Task: estimate the HSEsol result for AuCoS2 (P2/c).
Answer: calculated band gap 0.70 eV

Q: What does r2SCAN+rVV10 give for CuGe2P3 (Imm2)?
A: The volume is 19.0 Å³/atom.

Task: estimate the PBEsol result for CoGeNiZn (F-43m).
Answer: volume 11.6 Å³/atom

Task: estimate the r2SCAN result for Nb4Ni3Pt (Fmm2).
Answer: energy of formation -0.25 eV/atom

Task: estimate the HSE12 result for a (010)-oriented Ge2SiSn surface (Imm2) (H-passivated thin film, t = 13.6 Å).
Answer: ionization energy 4.55 eV

Task: estimate the PBEsol result for Al3Ga2RuSc3 (P-62m).
Answer: density of states within about 0.2 eV of the Fermi level 0.563 states/eV per atom, shear modulus (Hill average) 67.70 GPa, Young's modulus (Hill average) 167.5 GPa, elastic constant C11 180.5 GPa, elastic constant C12 60.28 GPa and elastic constant C13 73.09 GPa

Q: What does r2SCAN give for a (11-20)-oriented CHf2N4 surface (P-3m1) (film 3.5 angstroms in thickness)?
A: The ionization energy is 4.98 eV.

Q: What does r2SCAN give for a (010)-oriented BaCaNi surface (P21/m) (film 6.2 angstroms in thickness)?
A: The mean distance to the nearest neighbour is 2.665 Å, the distance between the film's outermost nuclei is 4.853 Å and the shortest distance between two atoms is 2.275 Å.

Task: estimate the DD-RSH-CAM result for the Ar_i⁰ defect in Ca8Sb6Sr (R-3) (periodic cell with 30 atoms).
Answer: calculated widest gap near the Fermi level 1.681 eV and calculated gap between filled and empty levels 1.681 eV

Task: estimate the MGGAC result for Ag4Ga4SSe6Te (P1).
Answer: density of states within about 0.4 eV of the Fermi level 0.124 states/eV per atom

Task: estimate the r2SCAN result for Co2IrPt (P4/nmm).
Answer: lattice constant a 3.762 Å and lattice constant c 7.385 Å

Task: estimate the PBEsol result for the V_O⁰ defect (site 2 of 3) in Ba2LaO7Ti2 (I4/mmm) (24-atom supercell, elemental reference states).
Answer: defect formation energy 6.04 eV

Task: estimate the PET-OMAD-S (machine-learned potential) result for CMgTi2 (P63/mmc) (remark: without LO-TO splitting).
Answer: top optical phonon 679 cm-1

Q: What does PBEsol give for Al3Mg2Rh (R-3m)?
A: The elastic constant C33 is 225.1 GPa, the elastic constant C44 is 69.22 GPa and the Poisson's ratio (Hill average) is 0.239.

Q: What does PET-MAD-S 1.6 (machine-learned potential) give for Al5GaV4 (P-1)?
A: The volume is 14.4 Å³/atom.

Task: estimate the LDA result for O5PPdSr (C2/c).
Answer: density of states within about 0.4 eV of the Fermi level 0.498 states/eV per atom

Q: What does PBEsol give for the (010) surface of Ca6PdAu5 (Cmmm) (7.5 Å film)?
A: The calculated band gap is 0.00 eV.

Q: What does PET-OMat-S (machine-learned potential) give for Ba3MgSb6Zn5 (P31m)?
A: The transverse speed of sound in a polycrystal is 1.766 km/s and the elastic Debye temperature is 188.2 K.

Q: What does HISS give for a neutral N vacancy (next to 3 Y and 3 Zr) in Y2Zr2N3 (P-1) (35-atom cell)?
A: The density of states within about 0.4 eV of the Fermi level is 0.335 states/eV per atom.

Q: What does PBEsol give for the (100) surface of RhPd3 (I4/mmm) (5.8 Å film)?
A: The mean distance to the nearest neighbour is 2.672 Å, the distance between the film's outermost nuclei is 3.837 Å and the shortest distance between two atoms is 2.646 Å.

Task: estimate the PET-MAD-S 1.6 (machine-learned potential) result for a (110)-oriented MoTa4W surface (P4/mmm) (film 4.5 angstroms in thickness).
Answer: surface energy 2.82 J/m2

Q: What does HSE06 give for the V_Cu⁰ defect (4-fold site) in AgAs4Cu3Sr2 (P-4m2) (periodic cell with 30 atoms)?
A: The density of states within about 0.4 eV of the Fermi level is 0.310 states/eV per atom.

Q: What does PBEsol give for the N_O defect in a sheet of H2O6P2Zr (1/18 substitution)?
A: The net spin moment of the cell is 1 μB and the largest spin moment on one atom is 0.498 μB.

Q: What does r2SCAN give for the O_N defect in La3NZn (R-3c) (1/6 substitution)?
A: The density of states within about 0.4 eV of the Fermi level is 0.614 states/eV per atom.